DFT results

- B substituting for C, plus added H, near the SiO2/4H-SiC(11-20) interface, 2.2 Å deep in the 4H-SiC, measured from interface 1: TASK (remark: one site in one model; one charge is only metastable; the passivant doesn't stay bonded at the defect; the same calculation in HSE06 missed its lab check) -1/-2 trap level above the valence band edge of 4H-SiC 3.29 eV